Simulation summary

Crystal  Space group  System  Functional  Total energy per atom referenced to zero strain [meV/atom]  Average in-plane normal stress (+ tensile, − compressive) [GPa]
rhombohedral ordered Mg₀.₂Zn₀.₈S₀.₈Se₀.₂  R3m  +2% biaxial strain in the (0001) plane  SOGGA  6.401  2.602